Calculated properties

Within rVV10, a two-dimensional crystal of MoWS3Se (Pmc21, no. 26) (1 layer) is found to have a theoretical direct band gap of 1.634 eV.
The (110) surface of Ag2GeSbS4 (Pmn21) (10.3 Å film) was studied in HISS, where its theoretical direct band gap equals 2.685 eV.
A (001) film of Sr2Sn (about 10 Å thick) was studied in HSE06, where its theoretical direct band gap equals 0.457 eV.
The (010) surface of Cd4S3Se (Pmn21) (14.4 Å film) was studied in HSE06, where its theoretical direct band gap equals 2.147 eV.